First-principles data

HSE06 on r²SCAN+rVV10 geometries gives an antipolar Pbca HfO2 (100) slab in vacuum (5 cation layers) (indexed with a = 10.0 Å, b = 5.2 Å, c = 5.0 Å, no adsorbates) (remark: not checked against measurements; the k-mesh can miss a band edge) an IE (higher-E_vac face) of 8.17 eV, an ionization energy (IE) on the side with the lower vacuum energy of 7.90 eV, an electron affinity of the surface with the higher vacuum level of 2.77 eV, an electron affinity (EA) on the lower-vacuum-level side of 2.51 eV and a calculated bandgap energy (counting any surface states) of 5.39 eV.
r²SCAN+rVV10 predicts that an isolated slab with 5 metal-atom layers built from bulk P21/c Hf0.5Zr0.5O2 in the (111) orientation (alternating Hf and Zr planes, -1.5% biaxial strain, clean surfaces) (remark: the same calculation in HSE06 missed its lab check; the k-mesh can miss a band edge) has an ionisation energy I from bulk E_v at the face with higher E_vac of 7.47 eV and an IE from the bulk valence band edge (lower-E_vac face) of 7.43 eV.
r²SCAN+rVV10 gives a free-standing (001) film of 6 cation layers cut from anatase (I41/amd) TiO2 (2×2 cell, with 1 H2O taken up on each face per 57 Å² cell) (remark: the same calculation in HSE06 missed its lab check; sensitive to the arrangement of H; the k-mesh can miss a band edge) an average bulk-referenced IP of the two surfaces of 7.09 eV.
one-shot HSE06 on r²SCAN+rVV10 orbitals and geometries predicts that a free-standing Hf0.5Zr0.5O2 slab (parent phase: polar orthorhombic Pca21, orientation: (100), cation layers: 6) (polar axis c, Hf and Zr in alternate planes, 1×2 cell, bare, doped with 2 La for Hf and 1 O vacancy per 51 Å² cell, dopants in the middle layers) (remark: not checked against measurements; the doped film is only metastable; the k-mesh can miss a band edge) has an ionisation energy (face with the higher vacuum level before doping) of 7.87 eV, an ionisation energy (face with the lower vacuum level before doping) of 8.42 eV, an electron affinity (face with the higher vacuum level before doping) of 3.10 eV, an electron affinity (face with the lower vacuum level before doping) of 3.64 eV and a calculated bandgap energy (counting any surface states) of 4.77 eV.